Calculated properties

| Compound | Case | Method | Remark | Result |
|---|---|---|---|---|
| amorphous HfF4 | top Hf atom (originally bonded to 6 F) carrying 2 C2H5 (the surface has 2 F fewer), surface unit cell of 1.39 nm² | r2SCAN+rVV10 | one site of one small amorphous model | Bader charge of the Hf atom 2.55 e; combined Bader charge of the ligands -0.90 e; outward shift of the Hf atom 0.09 Å; shortest hafnium–surface bond length 2.09 Å; CN of Hf to the surface (remaining bonds, excluding ligands) 4 |
| amorphous Al2O3 with 7.2 OH per nm² | H2 adsorbed on a full inhibitor layer of acetic acid (bound by AcOH + OH* → C2H3O2* + H2O; 5.4 per nm²), 1.11 nm² cell | HSE06-D3(BJ)//r2SCAN+rVV10 | r2SCAN+rVV10 missed its lab check on layers' densities and losses; one patch of a glass that a learned potential made; the reference surface relaxed to a lower form; the slab has a lower form | E_ads of the molecule (negative = bound) -0.10 eV |
| *WO2Cl2 + *B → *WO2Cl + *BCl on W(110) | - | optB88-vdW//rev-vdW-DF2 | this method puts whole depositions too far uphill; a pose with a barely broken bond is lower | reaction energy at infinite separation of the adsorbed species -0.10 eV |
| HfO2 + 3.12 at.% Gd + 3.12 at.% Nb (cation basis), orthorhombic Pbca, antipolar | relaxed lattice parameters and positions (zero stress), one Hf30GdNbO64 SQS, no configurational averaging | DFT (PBEsol) | not checked against measurements | pseudocubic lattice parameter, shortest axis 4.999 Å; middle pseudocubic lattice parameter 5.054 Å; longest edge of the pseudocubic cell 5.224 Å |
| 4H-CSi | substitutional Co on the Si site (CoSi), at the h site of Si, total magnetic moment 0 μ_B for q = +1 and 1 μ_B for q = 0 | HSE06 hybrid DFT | a lower electronic state was found; from an extrapolated curve; such barriers missed their lab check, and real ones can be far lower | Eb,n (classical, CC diagram, q = +1 before capture) 2.20 eV |
| Si(001)-(2×1):H surface, apart from the reacting sites | reaction Si2H6(g) → Si2H5* + H* (dissociative adsorption) at the two atoms of one dimer (bare Ge and bare Ge), surface cell area 2.36 nm² | r2SCAN+rVV10 | - | ZPE(TS) − ZPE(adsorbed state) -0.03 eV; difference in zero-point energy between the transition state and the separated reactants 0.00 eV; ZPE contribution to the adsorption energy of the precursor state before reaction 0.03 eV; ΔZPE of reaction (separated reactants → product) 0.04 eV |
| CF2 adsorbed on hydroxylated rutile SnO2(110), with 4.7 terminal OH and 4.7 bridging OH per nm² | coverage 0.78 per nm², reacted: CHOF2 (with OH from the surface, on Sn) | RPBE-D3//r2SCAN+rVV10 | not checked against measurements; depends on the slab's thickness; other products may be lower | adsorption energy of the reacted state relative to the gas-phase molecule (negative if exothermic) -1.72 eV |
| reaction Ni(iPr-amd)* → Ni(CH3CH(CH3)NC(CH3)NC(CH3)CH3)* + H* on Al/Ni-terminated NiAl(110) | iPr-amd: N,N'-diisopropylacetamidinate | r2SCAN+rVV10//rev-vdW-DF2 | the same calculation in rev-vdW-DF2 missed its lab check | barrier height from the adsorbed reactant to the transition state 1.29 eV |